DFT results

1. PtSe₄Zr, two-dimensional crystal: r²SCAN (remark: doubtful: it includes the strain energy of another functional's geometry) energy of formation -0.89 eV/atom
2. ordered In₀.₅Al₁.₅O₃ in R3: PBEsol+D3(BJ) energy of formation -2.78 eV/atom
3. Ga2PAs in F-43m: GGA-PBEsol energy of formation -0.35 eV/atom
4. HfTiW2Si4 in Pmm2: r²SCAN energy of formation -0.20 eV/atom